DFT results

crystal  system  method  remark  net reaction energy per atom removed [eV]
fivefold-coordinated site on GaF₃(01-12)  reaction Ga* + 3 F* + 3 Hacnac(g) → Ga vacancy + Ga(acnac)3(g) + 3 HF(g) (acnac = 4-iminopent-2-en-2-olate) at a top Ga atom (originally bonded to 5 F), 2.01 nm² cell  HSE06-D3(BJ)//r2SCAN+rVV10  r2SCAN+rVV10 missed its lab check on which materials etch  3.48